{"formula": "tricarbonyl(1,3-cyclohexadiene)ruthenium adsorbed on bare W(110)", "case": "coverage 0.88 per nm², intact", "xc": "r2SCAN+rVV10", "remark": "partly dissociated, with a bond stretched by over 18%", "largest adsorption-induced change in C-H bond length [Å]": 0.087}